Simulation summary

According to r2SCANh, CsMgZn3As3 (Pmm2, no. 25) has a calculated band gap of 1.13 eV.

At the r2SCAN level, InGaSbAs (P4/nmm, no. 129) shows a lattice constant a of 5.659 Å, a lattice constant c of 5.973 Å, a density of 6.618 g/cm³ and a mean distance to the nearest neighbour of 2.764 Å.

According to r2SCAN, GeTiO4 (P21/c, no. 14) has an energy of formation of -2.53 eV/atom.

According to PET-MAD-S 1.6 (machine-learned potential), ZrWSn2S8 (C2/m) has a shear modulus (Hill average) of 24.81 GPa, a Young's modulus (Hill average) of 61.08 GPa, a Poisson's ratio (Hill average) of 0.231, a longitudinal speed of sound in a polycrystal of 3.955 km/s, a transverse speed of sound in a polycrystal of 2.340 km/s and an elastic Debye temperature of 269.5 K.

According to LMBJ, Li3VTe4 (P-43m, no. 215) has a mean electron mass of 2.46 m_e.

At the r2SCAN level, ferroelectric lithium niobate ((0001) plane strained biaxially by +2%, remaining dimensions unchanged) shows a lowest optical phonon at the zone centre (negative if imaginary) of 146.1 cm⁻¹, a mean electronic relative permittivity of 4.811, a long-wavelength refractive index (mean over directions) of 2.193 and a birefringence (extraordinary less ordinary index) of -0.085. In experiments on unstrained LiNbO3 (R3c), the electronic permittivity is 4.5 (single crystal, at 1060 nm, square of refractive index at 1.06 um), the refractive index is 2.15 (at 1300 nm) and the size of the birefringence is 0.0919 (single crystal, at 600 nm).

According to PET-OMat-S+D3(BJ) (machine-learned potential), Sc3InN4 (Pmmm, no. 47) (+2.4% equibiaxial strain in (010)) has a volume of 12.0 Å³/atom.

At the PBEsol level, InAlN2 (R3m) (+3% biaxial strain in the (10-10) plane, other dimensions held) shows an energy relative to the unstrained cell of 26.18 meV/atom and a mean in-plane stress, positive in tension of 10.52 GPa.

According to PBEsol, Pb3STeSe (Cmcm, no. 63) has a highest zone-centre vibration of the computed cell of 176.9 cm⁻¹.

According to HSE06, HIrS2 (R3m) has a calculated smallest direct gap of 2.685 eV.

At the r2SCAN level, orthorhombic magnesium silicon nitride (-1.2% strain applied along the [100] axis) shows a volume of 10.5 Å³/atom.

At the PBEsol level, Sr4BaO5 (I4/mmm, no. 139) (remark: doubtful) shows a mean electron mass of 0.52 m_e.

According to AM05, CuAu-ordered Ga2PAs has a calculated smallest direct gap of 1.073 eV. In experiments on GaP0.5As0.5 (alloy, F-43m), the smallest direct gap is 2.04 eV (polycrystal, 1e+17 carriers per cm³, 300 K, electroreflectance).

At the vdW-DF-C09 level, 1T-niobium diselenide shows a density of states within about 0.2 eV of the Fermi level of 0.578 states/eV per atom and a mean Fermi velocity of 4.836 10⁵ m/s.

According to r2SCAN+rVV10, ZrTiF4 (Pm, no. 6) (remark: doubtful: it includes the strain energy of another functional's geometry) has an energy of mixing from TiF2 and ZrF2 in the R3m structure of 16.92 meV/atom.

At the PET-MAD-S 1.6 (machine-learned potential) level, Mg2Y2ZnAu3 (I4mm, no. 107) shows a lowest optical phonon at the zone centre (negative if imaginary) of 33.88 cm⁻¹.